Compound  Case  Method  Remark  Result
substrate-free ultrathin HfO₂ film (polar orthorhombic Pmn21 parent phase, (011) orientation, 5 cation layers)  indexed on a 3.4 × 5.1 × 3.8 Å cell, in-plane lattice relaxed, with areas as cut, bare, faces named by its polarization as cut  r²SCAN on r²SCAN+rVV10 geometries  not checked against measurements; the film left that phase as it relaxed, and what it became depends on the search  surface excess energy per unit area relative to the parent crystal, averaged over both sides 0.789 J/m²; E − E(bulk monoclinic P21/c) 338.9 meV per cation; ΔE_vac (P+ surface minus P− surface) 0.00 eV
substrate-free ZrO₂ film with a thickness of 8 cation layers, cut parallel to the (011) plane of the polar Pca21 crystal  c as the polar axis, uptake of 3 NH₃ per surface in a 38 Å² cell  one-shot HSE06 on r²SCAN+rVV10 orbitals and geometries  not checked against measurements; includes the effect of the field from its faces' net charge; it may have no barrier to the lower form; only metastable  slab energy in excess of the bulk crystal and free NH₃ at 0 K, divided by the total area of both surfaces 0.545 J/m²; relative energy ΔE taking the bulk m-phase (P21/c) and isolated NH₃ at 0 K as zero 223.3 meV per cation